compound, symmetry, case, method, remark, result
ZnInGaO4, R3m, "Ta on In's site, ordered model, charge +2", PBEsol, its small supercell probably lowers the symmetry, nearest-neighbor Ta–O distance (3 O atoms) 1.99 Å; Ta–O stretching force constant for the 3 nearest O neighbors 7.9 eV/Å²; 4th to 5th shortest Ta–O interatomic distance 2.04 Å; radial spring constant between tantalum and the 4th to 5th closest oxygen atoms 4.8 eV/Å²; separation between tantalum and its 6th closest neighboring oxygen atom 2.06 Å; Ta–O stretching force constant for the 6th nearest O atom 3.9 eV/Å²
gas-phase dissociative ionization e⁻ + ZnMe(CH2SiMe3) → Zn(CH2SiMe3) + CH3⁺ + 2 e⁻, -, -, PBE0-D3(BJ)//ωB97X-D3(BJ), not checked against measurements, thermodynamic energy threshold E_thr at 0 K 13.03 eV
gas-phase ion-pair formation e⁻ + SnMe(OH)3 → Sn(OH)3⁻ + CH3⁺ + e⁻, -, -, r2SCAN-D4//ωB97X-D3(BJ), not checked against measurements, thermodynamic energy threshold E_thr at 0 K 9.91 eV
clean Cu(111), -, "reaction [C2F3O2]* + HfCl4 → Cl* + [C2F3O2]HfCl3* at a full inhibitor layer of CF3COOH (bound by CF3COOH → C2O2F3* + ½ H2; 6.1 per nm²), less one molecule per cell,, A = 1.48 nm² per cell", optB88-vdW//r2SCAN+rVV10, not checked against measurements, ΔEr for forming the adsorbed products from the non-interacting reactants -1.17 eV